First-principles data

* rutile titanium(IV) oxide, In substituting for Ti (InTi): r²SCAN dNN(In–O) at q = +1 2.06 Å, off-center distance of the In dopant, charge state +1 0.09 Å